DFT results

Formula; Symmetry; System; Method; Remark; Initial-state Ca 2p core-level binding-energy shift relative to the perfect crystal, averaged over 3 atoms 5.0 Å from the defect center [eV]
CaF₂ (calcium fluoride); Fm3̄m, No. 225; calcium vacancy defect neighboring lanthanum replacing calcium (VCa–LaCa), charge -1; DFT-r2SCAN; such values missed their lab check, which had only other elements; -0.66